First-principles data

Task: estimate the rev-vdW-DF2 result for HCOO adsorbed on Ru(10-15) precovered with 1.2 dmpd per nm² (1.69 nm² cell, dmpd: 2,4-dimethylpentadienyl).
Answer: Bader charge on the adsorbate (net) -0.63 e, work function change upon adsorption, ΔΦ -0.04 eV and wavenumber of the stiffest harmonic adsorbate mode 2937 cm⁻¹